DFT results

1. rock-salt HfC (Fm-3m): LDA average volume per atom 12 A^3/atom
2. SnPb₃Te₄ (No. 221): r²SCAN (remark: doubtful: it includes the strain energy of another functional's geometry) formation energy -0.4 eV per atom
3. rorisite (CaFCl) (No. 129): PET-OMAD-S (machine-learned potential) (remark: without LO-TO splitting) highest-frequency Γ mode without LO–TO splitting 335 1/cm
4. alpha-Ta₂C, under biaxial strain of -3.6% in the (0001) plane, other dimensions fixed: GGA-PBEsol D(E) averaged from about 0.2 eV below to about 0.2 eV above EF 0.226 states/eV per atom, direction-averaged Drude plasma frequency 3.771 eV, ab-plane unscreened plasma frequency 3.749 eV, Drude ħω_p (c-axis component) 3.814 eV, ⟨ρλ⟩ (orientational average) 21.91 10⁻¹⁶ Ω m², in-plane ρλ product 21.97 10⁻¹⁶ Ω m²